Within PBE0-D3(BJ)/SMD//B3LYP-D4 with no outer waters, F⁻ coordination to aqueous [VF₄(H₂O)₂]⁻ that releases H₂O and forms [VF₅(H₂O)]²⁻ (remark: the same calculation in ωB97M-V/SMD missed its lab check; the method's mean absolute error on like measurements is 8.8 log units) is found to have a log10 of the complex formation constant at 25 °C of 8.8.